W3NbGeSi7 [P4mm] | r2SCAN | resistivity from phonons at 300 K (in the basal plane): 17.42 μΩ cm | resistivity from phonons at 300 K (along c): 37.14 μΩ cm | electron-phonon coupling constant λ: 0.204 | electrons' mean free path at 300 K: 16.57 nm
Pd₅Mg [P6̄2m, No. 189], with the lattice vectors of Pd₅Zn | PBEsol | resistivity from phonons at 300 K (in the basal plane): 15.69 μΩ cm | resistivity from phonons at 300 K (along c): 23.35 μΩ cm | electron-phonon coupling constant λ: 0.214 | electrons' mean free path at 300 K: 8.593 nm
Hf₃ZrCN₂ [I4mm, No. 107], with the lattice vectors of Hf₃NbCN₂ | r2SCAN | resistivity from phonons at 300 K (in the basal plane): 37.44 μΩ cm | resistivity from phonons at 300 K (along c): 32.15 μΩ cm | electron-phonon coupling constant λ: 0.765 | electrons' mean free path at 300 K: 3.497 nm
Sc₃Rh₂Ag [P4/mmm, No. 123] | r2SCAN | resistivity from phonons at 300 K (in the basal plane): 14.49 μΩ cm | resistivity from phonons at 300 K (along c): 9.967 μΩ cm | electron-phonon coupling constant λ: 0.237 | electrons' mean free path at 300 K: 11.19 nm
HfTiAl2 [P4/mmm] | r2SCAN | resistivity from phonons at 300 K (in the basal plane): 15.66 μΩ cm | resistivity from phonons at 300 K (along c): 27.91 μΩ cm | electron-phonon coupling constant λ: 0.439 | electrons' mean free path at 300 K: 5.738 nm
La₃O₂S [P3̄m1, No. 164] | r2SCAN | resistivity from phonons at 300 K (in the basal plane): 50.57 μΩ cm | resistivity from phonons at 300 K (along c): 29.25 μΩ cm | electron-phonon coupling constant λ: 0.592 | electrons' mean free path at 300 K: 5.005 nm
BaPtZn2Si [I4mm], on the lattice of BaPtZn2Ge | r2SCAN | resistivity from phonons at 300 K (in the basal plane): 33.41 μΩ cm | resistivity from phonons at 300 K (along c): 18.21 μΩ cm | electron-phonon coupling constant λ: 0.422 | electrons' mean free path at 300 K: 8.367 nm
WCu₂ [P6/mmm, No. 191] | PBEsol | resistivity from phonons at 300 K (in the basal plane): 34.70 μΩ cm | resistivity from phonons at 300 K (along c): 17.31 μΩ cm | electron-phonon coupling constant λ: 0.451 | electrons' mean free path at 300 K: 4.293 nm
TiN [R3m, No. 160] | PBEsol (remark: doubtful) | resistivity from phonons at 300 K (in the basal plane): 32.11 μΩ cm | resistivity from phonons at 300 K (along c): 55.22 μΩ cm | electron-phonon coupling constant λ: 0.174 | electrons' mean free path at 300 K: 11.01 nm; vs experimental value: TiN (Fm-3m): resistivity = 21.7 μΩ cm (bulk); TiN (rock-salt, Fm-3m): resistivity = 25 μΩ cm
YRh₄P₃ [P4/mmm, No. 123], with the lattice vectors of CaRh₄P₃ | r2SCAN | resistivity from phonons at 300 K (in the basal plane): 34.59 μΩ cm | resistivity from phonons at 300 K (along c): 27.37 μΩ cm | electron-phonon coupling constant λ: 0.335 | electrons' mean free path at 300 K: 7.059 nm
HfSi2 [P6422] | PBEsol | resistivity from phonons at 300 K (in the basal plane): 14.80 μΩ cm | resistivity from phonons at 300 K (along c): 19.75 μΩ cm | electron-phonon coupling constant λ: 0.400 | electrons' mean free path at 300 K: 8.494 nm; vs experimental value: HfSi2 (orthorhombic, Cmcm): resistivity = 60 μΩ cm (298 K)
CaNiSi₂ [P6₃/mmc, No. 194] | r2SCAN | resistivity from phonons at 300 K (in the basal plane): 14.76 μΩ cm | resistivity from phonons at 300 K (along c): 15.04 μΩ cm | electron-phonon coupling constant λ: 0.318 | electrons' mean free path at 300 K: 10.55 nm
Nb₄MoAl [P4/mmm, No. 123] | r2SCAN | resistivity from phonons at 300 K (in the basal plane): 18.25 μΩ cm | resistivity from phonons at 300 K (along c): 45.86 μΩ cm | electron-phonon coupling constant λ: 0.444 | electrons' mean free path at 300 K: 6.494 nm
Co₂Al₂Si [P3̄m1, No. 164] | r2SCAN | resistivity from phonons at 300 K (in the basal plane): 10.47 μΩ cm | resistivity from phonons at 300 K (along c): 16.27 μΩ cm | electron-phonon coupling constant λ: 0.243 | electrons' mean free path at 300 K: 9.306 nm
NiCu₅ [P6̄m2, No. 187] | r2SCAN | resistivity from phonons at 300 K (in the basal plane): 2.633 μΩ cm | resistivity from phonons at 300 K (along c): 3.861 μΩ cm | electron-phonon coupling constant λ: 0.135 | electrons' mean free path at 300 K: 27.93 nm
RuAl₅ [I4/mcm, No. 140], with the lattice vectors of CoAl₅ | PBEsol | resistivity from phonons at 300 K (in the basal plane): 31.12 μΩ cm | resistivity from phonons at 300 K (along c): 34.89 μΩ cm | electron-phonon coupling constant λ: 0.416 | electrons' mean free path at 300 K: 5.684 nm